DFT results

We ran ωB97X-D3(BJ) on gaseous Mg(OH) (name: hydroxomagnesium) and found that its Mg-O distance is 1.775 Å.